{"formula": "Ti substituting for Si at the (211) twin boundary in C11b WSi2", "case": "solute replacing Si at 1.2 Å from the GB plane, coverage of 1 atom per 0.85 nm²", "xc": "r²SCAN", "remark": "not checked against measurements", "segregation energy relative to a substitutional site in bulk WSi2 (negative = favorable segregation) [eV]": -0.70}
{"formula": "the gas-phase reaction V(CF3)4 → V(CF3)3 + CF3", "xc": "a collision-limit estimate on ωB97M(2)//PBE0-D3(BJ)", "remark": "not checked against measurements; the functionals disagree widely; a species has a lower, rearranged form", "maximum possible log10 k∞ at 200 °C, k∞ in s⁻¹": -6.3, "maximum possible log10 k∞ at 300 °C, k∞ in s⁻¹": -1.6, "maximum possible log10 k∞ at 400 °C, k∞ in s⁻¹": 1.7}
{"formula": "dangling bond on an N atom bonded to two Si, near Si3N4/polar-GaN interfaces", "case": "4.8 Å into the amorphous Si3N4 from interface 2, the N face, (000-1), of GaN against Si3N4, total charge 0, reaction: N• + H2 → N-H + H", "xc": "HISS", "remark": "one path at one site in one model; not checked against measurements", "energy barrier from the initial state to the transition state [eV]": 0.17, "backward barrier [eV]": 0.68, "reaction energy (negative = exothermic) [eV]": -0.51}
{"formula": "amorphous carbon-doped silicon oxide (SiCOH) with a methyl/Si molar ratio of two thirds (represented by Si27C18O45H54)", "case": "one HCl molecule, most stable location in one simulation box, center-to-nearest-atom distance in undisturbed glass: 2.73 Å, shortest contact: H···O 1.92 Å", "xc": "r2SCAN on r2SCAN+rVV10 geometries", "remark": "not checked against measurements; the glass is a bond-switching model", "E(host + dissolved gas) − E(host) − E(free gas) [eV]": -0.30}
{"formula": "single gas-phase pair of neutral Ar and Mo atoms", "case": "lowest-lying state found, measured from the free-atom dissociation limit", "xc": "scalar-relativistic PBE0", "remark": "not checked against measurements", "interatomic potential energy U(r) at r = 0.6 Å [eV]": 799.1, "interatomic potential energy U(r) at r = 0.7 Å [eV]": 491.7, "interatomic potential energy U(r) at r = 0.8 Å [eV]": 309.2, "interatomic potential energy U(r) at r = 0.9 Å [eV]": 193.2, "interatomic potential energy U(r) at r = 1 Å [eV]": 123.7, "interatomic potential energy U(r) at r = 1.1 Å [eV]": 82.29}
{"formula": "bixbyite In2O3", "case": "Li substitutional on In, Wyckoff 24d, CN = 6 (O), d_avg = 2.19 Å", "xc": "r²SCAN", "remark": "this charge state isn't settled", "Bader charge of the Li atom in charge state +2 [e]": 0.90, "Bader charge of the Li atom in charge state +1 [e]": 0.91}
{"formula": "single gas-phase pair of neutral Mg and Cs atoms", "case": "Φ = V/VC, with VC the bare-nucleus Coulomb repulsion, lowest electronic state found", "xc": "scalar-relativistic r2SCAN", "remark": "not checked against measurements", "φ(r = 0.2 Å)": 0.240, "φ(r = 0.25 Å)": 0.185, "φ(r = 0.3 Å)": 0.148, "φ(r = 0.35 Å)": 0.120, "φ(r = 0.4 Å)": 0.0967, "φ(r = 0.45 Å)": 0.0789}
{"formula": "*SiH2F → *SiHF + *H on the Co/Si-terminated CoSi(100) facet", "xc": "harmonic transition-state theory on r2SCAN+rVV10//rev-vdW-DF2", "remark": "the same calculation in rev-vdW-DF2 missed its lab check on barriers; the slab's lower magnetic state isn't used", "log10 kf(200 °C) in s⁻¹": 10.9, "log10 kf(300 °C) in s⁻¹": 11.3, "log10 kf(400 °C) in s⁻¹": 11.6, "300 °C reverse rate constant per site at unit coverages, log10(k/s⁻¹)": 12.8}
{"formula": "the reaction CH3CHC* → CH2CHC* + H* on Al-terminated γ-TiAl(110)", "xc": "harmonic transition-state theory on optB88-vdW//rev-vdW-DF2", "remark": "the same calculation in rev-vdW-DF2 missed its lab check on barriers", "log10 kf(200 °C) in s⁻¹": 2.1, "log10 kf(300 °C) in s⁻¹": 4.0, "log10 kf(400 °C) in s⁻¹": 5.3, "300 °C reverse rate constant per site at unit coverages, log10(k/s⁻¹)": 3.2}
{"formula": "lone magnesium atom on a free-standing one-layer 1T-TiS2 membrane with one missing S atom in the top face", "case": "at the saddle point for penetration through the sheet", "xc": "r2SCAN+rVV10", "structural deformation energy of the sheet [eV]": 3.55}
{"formula": "fcc Al(111) with a thin Ta capping layer prepared by melt-quenching", "case": "layer coverage 29 nm⁻², mean over 2 configurations, surface supercell area 111 Å²", "xc": "r2SCAN + Boltzmann transport", "remark": "this method missed its lab check; a learned potential made the layer; so thin a layer can crystallize, which makes the result depend on the cell", "degree of diffuse electron scattering, 1 - p (0 when purely specular)": 0.951, "excess resistivity × film thickness per surface, thick-film limit [μΩ cm nm]": 9.01}
{"formula": "hexagonal SZn", "sg": "#186", "case": "(11-20) PSF, fault vector 1/2[1-101]", "xc": "HSE06 on r2SCAN geometries", "remark": "not checked against measurements", "planar fault energy [mJ/m²]": 364}
{"formula": "a-InGaZnO (In:Ga:Zn = 2:1:1)", "case": "Zn atom (bonded to 5 O; to 4 O without the defect; 2.45 Å from the defect) at interstitial H (charge +1; as a hydroxyl; nearest metals Zn at 2.5 Å, Ga at 2.5 Å, In at 2.6 Å, Ga at 2.7 Å and In at 2.8 Å)", "xc": "HSE06 on r2SCAN geometries", "remark": "such values missed their lab check; a learned potential made the glass", "electric quadrupole interaction constant C_Q(⁶⁷Zn) [MHz]": -34.3}
{"formula": "an intermediate of the gas-phase ligand exchange MoO2F2 + BH3 → MoH(O)2F + BH2F", "case": "singlet, whose only reacting bonds are the old Mo-F and the new Mo-H, off the path", "xc": "ωB97M-V//ωB97X-D3(BJ)", "remark": "not checked against measurements", "ΔH_298 with respect to the isolated reactants [kJ mol⁻¹]": -89.2}
{"formula": "cubic AlAs", "xc": "r2SCAN + Boltzmann transport (3- and 4-phonon and isotope scattering)", "remark": "only informally compared with measurements", "lattice thermal conductivity (T = 300 K, boundary mean free path Λb = 20 nm) [W/m-K]": 9.50, "lattice thermal conductivity (T = 300 K, boundary mean free path Λb = 100 nm) [W/m-K]": 27.6, "lattice thermal conductivity (T = 300 K, boundary mean free path Λb = 1000 nm) [W/m-K]": 68.8}
{"formula": "gaseous trimethoxyphosphine (P(OMe)3)", "case": "P atom (bonded to 3 O), isolated gas-phase molecule", "xc": "r2SCAN+rVV10", "min. P-O bond distance [Å]": 1.61, "longest P-O bond distance [Å]": 1.65}
{"formula": "gaseous Nb(NtBu)F3⁻", "case": "doublet, anion of: (tert-butylimido)trifluoroniobium", "xc": "ωB97X-D3(BJ)", "Nb–N separation [Å]": 1.788, "shortest distance from the central niobium atom to a ligand fluorine atom [Å]": 1.946, "largest Nb–F separation between centre and ligand [Å]": 1.981, "smallest fluorine–niobium–fluorine angle [degrees]": 92, "maximum bond angle θ(F-Nb-F) [degrees]": 134, "smallest angle between Nb–F and Nb–N bonds at the same Nb atom [degrees]": 105}
{"formula": "the gas-phase dissociation Sb(SiMe3)2⁻ → Sb(SiMe3)⁻ + SiMe3", "xc": "ωB97M-V//ωB97X-D3(BJ)", "remark": "not checked against measurements", "dissociation energy at 0 K [eV]": 2.83}
{"formula": "InGaZnO4 (amorphous, quench rate = 270 K/ps)", "case": "O atom (bonded to 2 Ga and 1 Zn; 3.38 Å from the defect) at interstitial H (charge +1; as a hydroxyl; nearest metals Zn at 2.3 Å, Zn at 2.4 Å, Ga at 2.5 Å, Ga at 2.8 Å and In at 3.2 Å)", "xc": "r²SCAN", "remark": "such values missed their lab check; a learned potential made the glass", "¹⁷O NMR quadrupolar coupling parameter C_Q [MHz]": 5.69, "electric field gradient asymmetry parameter": 0.46}
{"formula": "CHCHCCHCHC* → CCHCHC* + C2H2* on Co(0001)", "xc": "rev-vdW-DF2", "C–C distance at the transition state (breaking bond) [Å]": 2.35, "magnitude of the TS imaginary frequency with the slab atoms held fixed [cm^-1]": 91, "total net Bader charge of the adsorbed species in the TS geometry [e]": -1.65, "zero-point vibrational energy correction to the forward reaction barrier [eV]": -0.05}
{"formula": "interstitial H in amorphous In-Ga-Zn oxide (In:Ga:Zn = 10:1:1)", "case": "charge -1, with H bonded to In at 1.73 Å, In at 2.20 Å, and 2.26 Å from the nearest O", "xc": "r²SCAN", "remark": "a learned potential made the glass; this method's wavenumbers just missed their lab check", "ω_max of H (harmonic) [cm^-1]": 1830, "QTAIM charge of H [e]": -0.39}
{"formula": "c-Si", "case": "substitutional Sc, spin state with total moment 0 μB for defect charge +1 and 1 μB for defect charge 0, metastable form of the defect at charge 0", "xc": "r²SCAN", "remark": "it has rearranged away from the named sites; such values missed their lab check", "reorganisation energy λ for q = +1, starting at the q = 0 equilibrium geometry [eV]": 0.10, "dimensionless Huang–Rhys coupling constant S for the defect relaxing in charge state +1 from its charge 0 geometry": 5.3, "effective phonon energy ħΩ in charge state +1, along the +1/0 configuration coordinate [meV]": 20, "reorganisation energy λ for q = 0, starting at the q = +1 equilibrium geometry [eV]": 0.07, "dimensionless Huang–Rhys coupling constant S for the defect relaxing in charge state 0 from its charge +1 geometry": 4.3, "effective phonon energy ħΩ in charge state 0, along the +1/0 configuration coordinate [meV]": 16}
{"formula": "indium zinc oxide (amorphous, 1 In per 5 Zn)", "case": "O vacancy (charge +1)", "xc": "r²SCAN", "remark": "not checked against measurements; a learned potential made the glass; such forms are almost never the stable ones; most sites may ionize in a larger cell", "site-averaged root-mean-square width of the overall ESR hyperfine envelope from In, Ga and H nuclei (11 sites) [mT]": 108.1, "square root of the second central moment of the full In, Ga and H EPR hyperfine pattern, minimum over 11 sites [mT]": 3.1, "greatest overall electron spin resonance rms line width due to In, Ga and H hyperfine structure among 11 sites [mT]": 391.9, "SD (1σ) of the rms width of the whole EPR hyperfine pattern (In, Ga and H nuclei, 11 sites) [mT]": 131.3}
{"formula": "indium zinc oxide (amorphous, 5 In per 1 Zn)", "case": "In atom (bonded to 5 O; 3.11 Å from the defect) at interstitial H (charge -1; as H on metal; nearest metals In at 1.8 Å, In at 2.6 Å, In at 2.7 Å, In at 3.0 Å and In at 3.1 Å)", "xc": "HSE06 on r2SCAN geometries", "remark": "such values missed their lab check, which had only other elements; a learned potential made the glass; usually not the lowest form at this charge", "C_Q(¹¹⁵In) [MHz]": -283}
{"formula": "alpha-Al2O3", "case": "C substitutional on O, charge +1, spin 1/2, about C1 symmetry, nucleus: O with 4 Al at 1.83 to 1.99 Å, 2.51 Å from the atom with the most spin", "xc": "r2SCAN on HSE06 geometries", "remark": "this charge is never the stable one", "¹⁷O nuclear quadrupole coupling e²Qq/h [MHz]": 2.39, "site spin magnetisation (Voronoi-cell integration) [electrons]": 0.061}
{"formula": "an adlayer of atomic Cl on Si-terminated Mo3Si(110)", "case": "1.35 nm² cell", "xc": "rev-vdW-DF2", "remark": "not checked against measurements; the surface itself rearranges; at best metastable in rev-vdW-DF2; may be far too high, as forms that rebuild the surface were set aside", "adlayer formation energy per adsorbate at 13.3/nm², with gas-phase Cl2 as the reference state [eV]": -1.35}
{"formula": "a-InGaZnO (In:Ga:Zn = 2:2:1)", "case": "O atom (bonded to 1 In and 2 Ga at 1.83 to 2.19 Å), quenched structure 6, no defects", "xc": "r2SCAN with semicore states", "remark": "such values missed their lab check; a learned potential made the glass; the sign means little, as η is near 1", "¹⁷O NMR quadrupolar coupling parameter C_Q [MHz]": -2.50}
{"formula": "gas-phase electron-impact dissociative ionization MoF3Cl + e⁻ → Cl⁺ + MoF3 + 2e⁻", "xc": "CCSD(T)//ωB97X-D3(BJ)", "remark": "not checked against measurements", "thermodynamic energy threshold E_thr at 0 K [eV]": 16.12}
{"formula": "wurtzite GaN with Er on 8.33% of the cation sites", "case": "stress-free, one quasi-random Ga44Er4N48 cell, uniform polarization reversal through the layered hexagonal structure", "xc": "LDA", "remark": "the same calculation in r2SCAN+rVV10 missed its lab check; real films switch at far lower fields", "intrinsic coercive field from max. dE/dP along the path, forward switching [MV/cm]": 36.2, "theoretical intrinsic coercivity from the steepest slope of the polarization-reversal path, backward [MV/cm]": 36.3}
{"formula": "cubic BN", "sg": "#216", "case": "Cl substitutional on N", "xc": "r²SCAN", "Cl site-projected magnetic moment inside the PAW augmentation sphere, defect charge -1 [μ_B]": 0.02}
{"formula": "perovskite-type LaAlO3", "case": "(001) film at +2% biaxial strain, space group Imma, pseudocubic axes a ≤ b, single domain at 0 K and fixed strain", "xc": "LDA", "remark": "not checked against measurements", "Tr(ε_static)/3": 28.1, "static dielectric constant εs normal to the film plane": 23.5, "static k-value in the a direction": 30.4, "static dielectric constant along b": 30.4, "zero-frequency relative permittivity for E ∥ c": 23.5}
{"formula": "beta-N4Si3", "case": "Au substitutional on Si, spin state with total moment 0 μB for defect charge -1 and 1 μB for defect charge -2, metastable form of the defect at charge -1", "xc": "DD-r2SCAN", "remark": "a lower electronic state was found; such values missed their lab check", "vertical luminescence energy for conduction-band electron capture, initial defect charge -1 [eV]": 3.73, "E_opt (vertical), electron photoionization to the conduction band from charge -2 [eV]": 5.11, "vertical luminescence energy for valence-band hole capture, initial defect charge -2 [eV]": 1.84, "vertical absorption energy for exciting a valence band electron to the defect at charge -1 [eV]": 3.22}